DFT results

Compound, Symmetry, Case, Theory, Surface energy [J/m2]
SrCa2Cu2ZnSi3, "Cmcm, #63", (0 1 1)-oriented surface, LDA, 1.05